Calculated properties

## rhombohedral Sb₂Te₃, interstitial Fe
r2SCAN+rVV10 results
QTAIM charge of the Fe atom with the defect in the +2 charge state: 0.70 e
QTAIM charge of the Fe atom with the defect in the +1 charge state: 0.59 e
QTAIM charge of the Fe atom with the defect in the 0 charge state: 0.35 e

## α-Al₂O₃ (0001), clean surface, etch step CF4(g) → CF2 (on 1 O) + 2 F (each on 1 Al), with the surface's O-Al formed, and O-Al parted (CF4 breaking its C-F bond), surface unit cell of 1.37 nm²
HSE06-D3(BJ)//r2SCAN+rVV10 results
remark: not checked against measurements
activation energy from the adsorbed state: 1.90 eV
transition-state energy relative to the separated reactants: 1.56 eV
reverse activation energy: 3.79 eV
overall activation energy, taken as the largest climb from any state to a later one: 1.90 eV